First-principles data

Task: estimate the r²SCAN+rVV10 result for the etch step (*O)2TiF2 + HF(g) → (*O)TiF3 + *OH (HF breaking the Ti-O back bond; once the site has reacted with 1 HF; Ti in place of the reacting Si atom; the site also has a dative bond to *OH) on α-cristobalite SiO2(101) at a single-silanol coverage of 4.9 groups/nm² (A_cell = 1.63 nm²).
Answer: calculated initial thin-slab band gap including surface states 4.55 eV and calculated Eg of the thin slab with adsorbed products, surface states included 3.73 eV

Q: What does HSE06-D3(BJ)//r²SCAN+rVV10 give for the etch step (*Si)2(*SiH)SiF + HF(g) → (*Si)2SiF2 + *SiH2 (HF breaking the Si-Si dimer bond; doped with P; P in place of a subsurface Si, two bonds from the site) on (100) silicon with a 2×1 dimer reconstruction and every dimer atom singly H-terminated (A_cell = 1.18 nm²) (remark: a state is metallic, and so sensitive to the k-mesh; for very heavy doping, and the dopant's effect is uncertain by about 0.1 eV; its electronic state is in doubt; its k-points omit Γ, so the gap may be too wide)?
A: The calculated Eg of the thin slab with adsorbed products, surface states included is 0.04 eV.

Task: estimate the HSE06-D3(BJ)//r²SCAN+rVV10 result for the etch step (*Ge)2(*GeH)Si(OH) + HF(g) + H2O(g) → (*Ge)2(*GeH)SiF + H2O(g) + H2O(g) (HF replacing OH, with H2O as the proton's relay) on Si0.5Ge0.5(100), with OH on each dimer's Si and H on its Ge, on alternate sides of the row (at the Si that starts bonded to O at 1.66, Ge at 2.39, Ge at 2.39 and Ge at 2.46 Å, whose 1.66 Å bond breaks, 1.22 nm² cell) (remark: its k-points omit Γ, so the gap may be too wide; one random arrangement of the alloy; the saddle covers only part of the step).
Answer: calculated transition-state bandgap of the thin slab with surface states 1.83 eV

Q: What does HSE06-D3(BJ)//r²SCAN+rVV10 give for the etch step (*N)3Si(NH2) + H2O(g) → (*N)3Si(OH) + NH3(g) (H2O replacing NH2) on β-phase Si3N4 (10-10) surface functionalized with NH2 at 4.5 groups/nm² and NH at 4.5 groups/nm² (A_cell = 1.32 nm²)?
A: The calculated initial thin-slab band gap including surface states is 4.67 eV, the energy of the highest occupied state of the initial slab, referenced to vacuum is -5.52 eV, the lowest unoccupied level of the slab relative to the vacuum level before reaction is -0.85 eV, the calculated E_LUMO − E_HOMO of the reacted thin slab (surface states counted, any gas product removed) is 4.66 eV, the vacuum-aligned highest occupied level of the product slab, free of gaseous products is -5.54 eV and the position of the slab's lowest empty electronic level after the step and loss of any gaseous product (vacuum level set to zero) is -0.88 eV.

Task: estimate the HSE06-D3(BJ)//r²SCAN+rVV10 result for the etch step *AlCl + *O + HF(g) + HF(g) → *AlCl-F + *O-H + HF(g) (HF splitting its H-F bond over AlCl and O, with a second HF as the proton's relay) on chlorinated (0001) face of α-phase Al2O3 with surface densities of 5.1 nm⁻² for terminal Cl and 5.1 nm⁻² for μ-OH (A_cell = 1.37 nm²).
Answer: calculated initial thin-slab band gap including surface states 6.88 eV, energy of the highest occupied state of the initial slab, referenced to vacuum -9.46 eV, lowest unoccupied level of the slab relative to the vacuum level before reaction -2.58 eV, calculated E_LUMO − E_HOMO of the reacted thin slab (surface states counted, any gas product removed) 6.72 eV, vacuum-aligned highest occupied level of the product slab, free of gaseous products -9.39 eV and position of the slab's lowest empty electronic level after the step and loss of any gaseous product (vacuum level set to zero) -2.67 eV

Task: estimate the HSE06-D3(BJ)//r²SCAN+rVV10 result for a neutral C atom on Si's site in clean Si(001)-2×1, strained by +1.5% in its plane (2.44 nm² cell) (remark: its k-points omit Γ, so the gap may be too wide).
Answer: calculated gap of the thin slab with its surface states (with C in the top atomic layer) 0.78 eV, highest occupied level of the slab (with C in the top atomic layer, relative to vacuum) -5.34 eV, lowest unoccupied level of the slab (with C in the top atomic layer, relative to vacuum) -4.56 eV, calculated gap of the thin slab with its surface states (with C in the second atomic layer) 0.64 eV, highest occupied level of the slab (with C in the second atomic layer, relative to vacuum) -5.36 eV and lowest unoccupied level of the slab (with C in the second atomic layer, relative to vacuum) -4.72 eV